formula	symmetry	system	theory	calculated band gap E<sub>g</sub> [eV]
cubic In<sub>2</sub>Y<sub>6</sub>C	Fm-3m	(111) surface plane, 16.8 Å film	HISS	0.00
monoclinic La<sub>4</sub>GeSb	P2<sub>1</sub>/m	(100) surface plane, 12.2 Å film	HSEsol	0.00